Computed values

- Se2O2F2 (C2): DFT (r2SCAN) Kurtz–Perry effective second-harmonic generation coefficient dKP 16.0 pm/V, largest nonlinear optical coefficient d with fundamental and second harmonic polarised in the same direction 28.2 pm/V, Miller coefficient 0.561 pm/V
- MgTiIrGa (F-43m): DFT (r2SCAN) formation energy per atom -0.64 eV per atom
- Ba2 La2 O5 (No. 62): DFT (r2SCAN) electronic dielectric constant 3.83, ε0 − ε∞ 18.2, refr. index 1.96, n_max − n_min 0.010, sub-gap reflectivity R 0.105, αel 21.6 Å³ per formula unit
- La3Y5O12 (P1): DFT (r2SCAN) (remark: signs depend on the cell's orientation) piezoelectric coefficient e11 0.06 C/m², piezoelectric coefficient e12 0.06 C/m², piezoelectric coefficient e13 0.09 C/m², piezoelectric coefficient e14 0.00 C/m², piezoelectric coefficient e15 0.00 C/m², piezoelectric coefficient e16 0.01 C/m²
- La2 Sr1 Te4 (No. 122), at 300 K: r²SCAN+rVV10 ω at 50% κph accumulation (100 nm grains) 50 cm⁻¹, ω at 90% κph accumulation (100 nm grains) 110 cm⁻¹
- BiZnO2F (P4mm), at 300 K: r²SCAN+rVV10 ω at 50% κph accumulation 46 cm⁻¹, ω at 90% κph accumulation 374 cm⁻¹
- CaTaO2N (calcium tantalum oxynitride) (No. 26), positive charge carriers (holes): r²SCAN+SOC S at carrier concentration 1e+18 cm⁻³ and T = 900 K 742 uV/K, S at carrier concentration 1e+19 cm⁻³ and T = 900 K 543 uV/K, S at carrier concentration 1e+20 cm⁻³ and T = 900 K 345 uV/K, S at carrier concentration 1e+21 cm⁻³ and T = 900 K 147 uV/K
- Be1 Cu1 Ga1 Se3 (No. 8), at 300 K: DFT (r2SCAN) lattice thermal conductivity along the a axis 10 W/m·K, κL along b 12 W/m·K, κL along c 9.3 W/m·K
- Bi1 S3 Sb3 Te3 (No. 8): r²SCAN+SOC (remark: The undoped crystal's own electrons and holes change the coefficient by 10 μV/K or more up to 10¹⁸ per cm³ at 300 K, up to 10¹⁹ at 600 K and up to 10¹⁹ at 900 K, and the second set's often at heavier doping and lower temperature too. Those values, of which some even have their sign reversed, hang on the gap, and on giving electrons and holes the same relaxation time. r2SCAN usually makes a gap too narrow. HSE06 gives these bands a gap of 0.27 eV) lowest principal conductivity over scattering time at room temperature without doping 0.018 ×10¹⁸ per Ω m s, lowest principal conductivity over scattering time at 600 K without doping 0.16 ×10¹⁸ per Ω m s, lowest principal conductivity over scattering time at 900 K without doping 0.48 ×10¹⁸ per Ω m s
- S2 Sm1 Tl1 (No. 166): r²SCAN+rVV10 one-dimensional r.m.s. amplitude of vibration of thallium atoms at 298 K 0.149 Å, one-dimensional r.m.s. amplitude of vibration of samarium atoms at 298 K 0.091 Å, one-dimensional r.m.s. amplitude of vibration of sulfur atoms at 298 K 0.097 Å
- Cu3 Nb1 S1 Te3 (No. 160): r²SCAN+rVV10 and r²SCAN frequency of the most intense Raman mode 212 cm⁻¹, percent of the area under the Raman spectrum due to the strongest band 41, Raman efficiency (strongest line) 7300 ×10⁻⁹ per cm per sr, Raman efficiency (total) 18000 ×10⁻⁹ per cm per sr, average electronic dielectric constant 8.71
- Na1 O6 Sr3 Ta1 (No. 167), positive charge carriers (holes): r²SCAN+SOC (PF/τ)_max (300 K) 13 ×10¹⁰ W/(m K² s), (PF/τ)_max (600 K) 17 ×10¹⁰ W/(m K² s), (PF/τ)_max (900 K) 17 ×10¹⁰ W/(m K² s)
- CaZn (Cmcm): DFT (r2SCAN) formation energy per atom -0.25 eV per atom
- BaGa2O4 (barium gallate) (No. 40), at 300 K: DFT (r2SCAN) ω at 50% κph accumulation (100 nm grains) 70 cm⁻¹, ω at 90% κph accumulation (100 nm grains) 306 cm⁻¹
- Bi4 S3 Te3 (No. 160): r²SCAN+rVV10 and r²SCAN electron Fröhlich coupling constant 0.559, electron polaron binding energy 12 meV, polaron-renormalized electron effective mass 0.28 m₀, ⟨ħω_LO⟩ 22 meV
- C1 Nd1 Rh3 (No. 221): DFT (r2SCAN) ħΩ_p 2.6 eV, Fermi-surface rms of the electron group velocity 0.54 ×10⁶ m/s, density of states at the Fermi level for both spins 0.13 per eV per atom, electron-phonon coupling strength 0.22, λtr 0.16, phonon energy ħω where cumulative λtr(ω) reaches λtr/2 16 meV
- Ca1 La1 P1 S1 (No. 160), at 300 K: r²SCAN+rVV10 lattice component of thermal conductivity (κl) 7.0 W/m·K, κ_lat without phonon-isotope scattering 7.1 W/m·K, lattice thermal conductivity at a crystallite size of 100 nm 4.6 W/m·K, thermal diffusivity α (lattice only) 4.6 mm²/s, isochoric volumetric heat capacity 1.51 MJ/(m³ K), specific-heat-weighted anharmonic phonon linewidth in percent of frequency 1.0
- Zr2O(PO4)2 (Cmce), electrons: r²SCAN+SOC S at carrier concentration 1e+18 cm⁻³ and T = 600 K -754 uV/K, S at carrier concentration 1e+19 cm⁻³ and T = 600 K -556 uV/K, S at carrier concentration 1e+20 cm⁻³ and T = 600 K -357 uV/K, S at carrier concentration 1e+21 cm⁻³ and T = 600 K -158 uV/K
- wurtzite InSb (P63mc): r²SCAN+rVV10 one-dimensional r.m.s. amplitude of vibration of indium atoms at 0 K 0.044 Å, one-dimensional r.m.s. amplitude of vibration of antimony atoms at 0 K 0.041 Å
- Bi1 O8 V2 Y1 (No. 119), at 600 K: DFT (r2SCAN) ω at 50% κph accumulation 55 cm⁻¹, ω at 90% κph accumulation 312 cm⁻¹
- CsH2AsO4 (Fdd2), at 300 K: DFT (r2SCAN) ω at 50% κph accumulation 32 cm⁻¹, ω at 90% κph accumulation 308 cm⁻¹
- Ta6 Zn7 (No. 166): DFT (r2SCAN) coefficient of thermal expansion (CTE) in the a direction at room temperature 7.7 ×10⁻⁶ K⁻¹, thermal expansion coefficient along the b axis at room temperature 7.7 ×10⁻⁶ K⁻¹, linear thermal expansion coefficient along the c axis at room temperature 10.8 ×10⁻⁶ K⁻¹
- Ir2ZrIn (I4/mmm): DFT (r2SCAN) electron-phonon coupling strength 0.19, proportion of the total e-ph coupling strength λ carried by the three lowest-lying branches 48 %, critical temperature for superconductivity 0.00 K, Tc^aniso 0.00 K, renormalized Sommerfeld coefficient γ0(1 + λep) 2.6 mJ/(K² mol of formula units), density of states at the Fermi level for both spins 0.23 per eV per atom
- Sn1 Sr4 Te5 (No. 139): r²SCAN+rVV10 Sn–Te nearest-neighbor distance 3.24 Å, Sr–Te nearest-neighbor distance 3.28 Å